With r2SCAN ΔSCF, we obtain for a vacancy of B in h-BN (P63/mmc) (at the measured lattice, charge -3, atom: N with 3 B at 1.42 to 1.66 Å, 1.9 Å from the defect) (remark: such values missed their lab check) a ΔEB(N 1s) relative to the perfect crystal of -4.03 eV, an initial-state N 1s binding-energy shift with respect to the pristine crystal of -3.84 eV and a core-hole screening component of the nitrogen 1s XPS chemical shift vs. the defect-free crystal of -0.19 eV.
Calculations on (dimethylamino)trimethylsilane adsorbed on β-phase Si3N4(0001) covered by 6.0 OH and 6.0 NH per nm² (lateral cell area: 1.50 nm²) with optB88-vdW//r2SCAN+rVV10 (remark: not checked against measurements; the slab has a lower form) yield a molecular ΔE_ads (negative for binding) of -1.10 eV.
With ωB97M-V//ωB97X-D3(BJ), we obtain for gaseous Ir(iPr-amd)(CO)2 (name: dicarbonyl(N,N'-diisopropylacetamidinato)iridium) a contribution of carbon 2p atomic orbitals to the molecular orbital holding the excess electron in the relaxed anion of 39 %, a contribution of iridium 5d atomic orbitals to the molecular orbital holding the excess electron in the relaxed anion of 20 %, a contribution of oxygen 2p atomic orbitals to the molecular orbital holding the excess electron in the relaxed anion of 14 %, a contribution of carbon 2s atomic orbitals to the molecular orbital holding the excess electron in the relaxed anion of 7 %, a contribution of nitrogen 2p atomic orbitals to the molecular orbital holding the excess electron in the relaxed anion of 4 % and a share of the attached electron's orbital in the relaxed anion not accounted for by the isolated atoms' occupied shells of 13 %.
With ωB97X-D3(BJ), we obtain for gaseous GeMeF⁻ (doublet, anion of: fluoro(methyl)germanium) a Hirshfeld atomic charge of Ge of -0.31 e, a Hirshfeld charge of the methyl ligand of -0.31 e, a Hirshfeld atomic charge of F of -0.38 e, a spin population (Hirshfeld) of the germanium atom of 0.86, a Hirshfeld-partitioned spin population of the methyl fragment of 0.09 and a spin population (Hirshfeld) of the fluorine atom of 0.05.